{"compound": "Au2SiO3", "space_group": "P212121", "method": "HSE06 hybrid DFT", "total magnetic moment per atom [μB/atom]": 0.00}
{"compound": "SnMgNa2S4", "space_group": "C2", "method": "HSE06 hybrid DFT", "calculated energy gap [eV]": 3.04}
{"compound": "La5Bi4Te", "space_group": "Immm", "method": "r²SCAN+rVV10", "formation energy [eV/atom]": -1.43}
{"compound": "Zr4GeTe5", "space_group": "C2/m", "method": "r²SCAN+rVV10", "calculated energy gap [eV]": 0.00}